DFT results

Task: estimate the DFT (PBEsol) result for MnFe6Al5 in Cmmm, orthorhombic ((001) in-plane biaxial strain of -3%).
Answer: calculated bandgap energy 0.00 eV

Q: What does SevenNet-l3i5 (machine-learned potential) give for Au2AlBSe4 in I-4, tetragonal?
A: The cell volume per atom is 22.4 Å³/atom.

Task: estimate the rev-vdW-DF2+SOC result for FeV2S4 in C2/m.
Answer: magnetic moment 0.08 μB/atom

Task: estimate the rVV10 result for Fe3CoNi2 in C2/m, monoclinic.
Answer: magnetic moment 1.64 μB/atom

Task: estimate the SCAN result for Ga5Al3TeSe7 in P3m1, trigonal ((0001) in-plane biaxial strain of -1.5%).
Answer: calculated bandgap energy 0.55 eV

Q: What does r2SCAN meta-GGA give for Mn2Ni4PtPd in Pmmm, orthorhombic ((001) in-plane biaxial strain of +1.5%)?
A: The unit cell dimension a is 3.728 angstrom, the b-axis lattice constant is 3.751 angstrom, the unit cell dimension c is 7.257 angstrom, the crystal density is 10.57 g/cm³, the nearest-neighbor distance averaged over all atoms is 2.600 angstrom and the shortest Pd nearest-neighbour distance is 2.601 angstrom.

Q: What does DFT (PBEsol) give for Gd3O in P6322?
A: The frequency of the lowest Γ-point optical mode (negative values denote imaginary frequencies) is 66.82 1/cm.

Q: What does HSE06 hybrid DFT give for Mg3SnSi2O8 in C2/m, monoclinic ((100) in-plane biaxial strain of -1%)?
A: The calculated bandgap energy is 3.16 eV.

Task: estimate the SCAN+rVV10 result for PtZnC4N4 in P42/mcm, tetragonal (3 GPa).
Answer: hole effective mass (harmonic mean over directions) 7.634 m_e

Q: What does r²SCAN+rVV10 give for XeF2 in I4/mmm (-0.75% uniaxial strain along [001])?
A: The electron effective mass is 1.44 m_e.

Q: What does HSE06+BSE give for Li7TaO6 in R3, rhombohedral?
A: The lowest direct exciton binding energy is 1.908 eV, the lowest bright exciton energy is 4.758 eV and the refractive index n at 589 nm with electron-hole interaction is 1.952.

Q: What does PET-OMat-S (machine-learned potential) give for GdTe2 in P4/nmm, tetragonal (uniaxially strained by +1% along [001])?
A: The ΔE vs. the undeformed cell is 0.797 meV/atom and the uniaxial stress (tension positive) is 0.819 GPa.

Task: estimate the r²SCANh result for Sr6AsP2At3 in C2/m, monoclinic.
Answer: calculated bandgap energy 2.44 eV

Q: What does r2SCAN meta-GGA give for Ca2Ga2O5 in Ima2, orthorhombic ((001) in-plane biaxial strain of -2%) (remark: doubtful)?
A: The hole effective mass (harmonic mean over directions) is 0.948 m_e.

Q: What does r2SCAN meta-GGA give for KHg2F5 in Immm, orthorhombic (remark: doubtful)?
A: The hole effective mass (harmonic mean over directions) is 4.604 m_e.

Q: What does BLYP give for Ti2Ni7 in C2/m, monoclinic (remark: doubtful: it includes the strain energy of another functional's geometry)?
A: The E_form is -0.32 eV atom⁻¹.

Q: What does DFT (PBEsol) give for MnFeCo2Ni in Fmm2 (-1.2% biaxial strain in the (001) plane)?
A: The longest Co bond length in the first coordination shell is 2.414 angstrom and the ε⊥ (normal to the (001) plane) is 0.926 %.

Task: estimate the PBEsol+DMFT result for Co8Ru in I4/mmm, tetragonal.
Answer: maximum PM-phase persistent d-shell moment 0.691 μB, highest instantaneous on-site magnetic moment of the d electrons 1.619 μB and quasiparticle mass enhancement 1/Z 2.122

Task: estimate the PET-OMAD-S (machine-learned potential) result for Ga7P3As3Sb in Imm2, orthorhombic.
Answer: cell volume per atom 22.3 Å³/atom

Q: What does SevenNet-0 (machine-learned potential) give for LaCuO2 in P63/mmc, hexagonal?
A: The E_form is -2.37 eV atom⁻¹.

Q: What does r2SCAN meta-GGA give for Hf4Pt3Co in Pm, monoclinic?
A: The crystal density is 15.71 g/cm³, the nearest-neighbor distance averaged over all atoms is 2.682 angstrom, the unit cell dimension a is 5.357 angstrom, the b-axis lattice constant is 4.215 angstrom, the unit cell dimension c is 6.689 angstrom and the angle β between the conventional lattice vectors a and c is 108.1 deg.

Q: What does rVV10 give for ordered MoS1.75Te0.25 in P3m1, trigonal?
A: The G_VRH is 34.33 GPa, the VRH Young's modulus is 85.29 GPa, the elastic stiffness constant C11 is 191.6 GPa, the elastic stiffness constant C12 is 48.81 GPa, the elastic stiffness constant C13 is 13.76 GPa and the elastic stiffness constant C33 is 56.81 GPa.

Task: estimate the PBEsol+SOC result for UPd5Al2 in I4/mmm, tetragonal.
Answer: magnetic moment 0.21 μB/atom

Q: What does MS0 give for UPtGa5 in P4/mmm, tetragonal?
A: The cell volume per atom is 17.6 Å³/atom.

Task: estimate the MACE-MPA-0 (machine-learned potential) result for Mn3Rh in P-4m2, tetragonal ([001]–[110] shear strain: +3.6%) (remark: doubtful).
Answer: ΔE vs. the undeformed cell 6.733 meV/atom and tangential stress 4.690 GPa

Task: estimate the PET-OMAD-S (machine-learned potential) result for CuCdHgGaSe4 in I-4, tetragonal.
Answer: elastic stiffness constant C44 27.98 GPa, Voigt-Reuss-Hill Poisson ratio ν_VRH 0.345, polycrystalline longitudinal sound velocity 3.633 km s⁻¹, shear sound speed (polycrystalline) 1.767 km s⁻¹ and elastic Debye temperature θD 202.8 K

Task: estimate the HSE06 hybrid DFT result for In3Ga4P3As4 in R3m, rhombohedral.
Answer: calculated direct band gap 0.720 eV

Q: What does r2SCAN meta-GGA give for Sr2FeO3H in Immm, orthorhombic?
A: The electronic density of states near the Fermi level (within about 0.2 eV) is 0.181 states/eV per atom, the near-EF spin polarization is 24.22 %, the G_VRH is 58.75 GPa, the VRH Young's modulus is 148.9 GPa, the highest spin moment of any atom is 3.299 μB and the Voigt-Reuss-Hill Poisson ratio ν_VRH is 0.267.

Q: What does r2SCAN meta-GGA give for YSc2AlN4 in Cm, monoclinic?
A: The cell volume per atom is 11.6 Å³/atom.

Task: estimate the DFT (PBEsol) result for Mn2FePtPd2 in P4mm (remark: not the ground state).
Answer: E_form -0.10 eV atom⁻¹

Q: What does vdW-DF-C09 give for Mg2Cd3InCu2 in C222, orthorhombic (in the unit cell of Mg2Cd3AgCu2)?
A: The calculated bandgap energy is 0.00 eV.

Task: estimate the DFT-LDA result for Bi2SbSe4 in Imma, orthorhombic.
Answer: cell volume per atom 28.3 Å³/atom